First-principles data

Compound  Space group  Functional  Remark  Highest zone-center phonon [cm-1]
NiCoRu2  P-6m2, hexagonal  PET-OMat-S (machine-learned potential)  without LO-TO splitting  273
Cu3Co  P-6m2, hexagonal  r2SCAN meta-GGA  without LO-TO splitting  268